Calculated properties

wurtzite ZnO, iron at an interstitial site (Fe$_{\mathrm{i}}$), charge +2, 4 unpaired electrons by r²SCAN => d(Fe–O) to the closest O atom 1.87 Å, radial force constant of the shortest Fe–O pair 12.9 eV/Å², interatomic distance r(Fe–O) to the 2nd through 3rd closest O atoms 2.22 Å, bond-stretching force constant between iron and each of its 2nd to 3rd closest oxygen atoms 1.2 eV/Å², distance from Fe to each of its 4th through 5th closest O neighbors 2.23 Å, Fe–O stretching force constant for the 4th to 5th nearest O atoms 1.6 eV/Å²